Computed values

HSE06 on r2SCAN geometries predicts that an O atom (bonded to 2 In, 1 Ga and 1 Zn; 3.09 Å from the defect) at interstitial H (charge +1; as a hydroxyl; nearest metals Ga at 2.5 Å, Zn at 2.5 Å, Zn at 2.7 Å, Ga at 2.7 Å and Ga at 2.8 Å) in amorphous InGaZnO4 (remark: such values missed their lab check; a learned potential made the glass; includes a lasting rearrangement of the glass) has an electric quadrupole coupling constant C_Q of the O-17 nucleus of 2.43 MHz.
DFT (PBEsol) predicts that the band of the skeletal bend at C bonded to Mo and O (mixed with the skeletal bend at Mo bonded to five C and O; the 2nd highest in wavenumber of 4 such; 3 modes per cell) at the reacting site after the step Mo(CO)6 → Mo(CO)5* + CO on α-cristobalite SiO2(101) with 4.9 single silanols per nm² (1.6 nm² cell) (remark: such values missed their lab check in r2SCAN+rVV10; the product may have lower forms) has an intensity-weighted mean harmonic frequency of 544 cm-1.